First-principles data

Sc2GaN3 (space group I4/mmm) / DD-RSH-CAM / calculated smallest valence-to-conduction band gap at the same k-point 1.848 eV
Ga3Al5As8 (space group R3m), on the lattice of Ga3Al5P8 / HSE06 hybrid DFT / calculated smallest valence-to-conduction band gap at the same k-point 2.537 eV